VReS4, sheet, +2% biaxial strain in its plane by HSE06 hybrid DFT -> calculated bandgap energy 1.27 eV
O6PbSc2Sr (space group P4/mmm, no. 123), external pressure of 9 GPa by DFT (PBEsol) -> calculated bandgap energy 0.00 eV